First-principles data

clean GaSb(110) surface, reaction PH2C(CH3)3(g) → PHC(CH3)3* + H* (dissociative adsorption; PHC(CH3)3 goes to the Ga atom and H to the Sb atom) at two bonded surface atoms (bare Ga and bare Sb), 1.58 nm² cell; transition-state theory on ωB97M-V//r²SCAN+rVV10 (remark: r2SCAN+rVV10 missed its lab check on barriers); log10 of the rate constant in s⁻¹ from the adsorbed state at 400 °C 0.0; log10 of the rate constant in s⁻¹ from the adsorbed state at 550 °C 2.4; log10 of the rate constant in s⁻¹ from the adsorbed state at 700 °C 4.1
hydroxylated monoclinic HfO2(001), with 7.6 bridging OH per nm², reaction O-H* + O-Mg(C5H5)* → (O)2Mg* + CpH (later ligand exchange; following O-H* + MgCp2 → O-Mg(C5H5)* + CpH; the grafted Mg is bonded to two O and one OH of the surface), 1.06 nm² cell; r²SCAN+rVV10; saddle-point distance R(H···C) of the bond formed in the reaction 1.26 angstrom; TS bond length of the scissile O-H bond 1.44 angstrom; Mg-C distance at the transition state (a bond that the reaction breaks, shortest of 5) 2.38 Å; Mg-C distance at the transition state (a bond that the reaction breaks, longest of 5) 2.90 Å; lower bound on the imaginary frequency of the transition state 621 cm^-1